First-principles data

* hydroxylated m-HfO₂(-111) with terminal and bridging OH coverages of 2.3 and 2.3 nm⁻², surface O atom (bonded to Hf, and to Hf of the adsorbate; accepting an H bond from O; level with the adsorbate-free surface's top heavy atom) beside the adsorbed product of the step O-H* + Hf(NEtMe)4 → O-Hf(NEtMe)3* + HNEtMe, coverage 0.76 × 10¹⁴ cm⁻²: r2SCAN+rVV10 (remark: the product may have lower forms) bond length O-Hf 2.05 Å, bond length O-Hf (to the adsorbate) 1.92 Å, hydrogen-bond length from H to its acceptor (accepted from O) 1.90 Å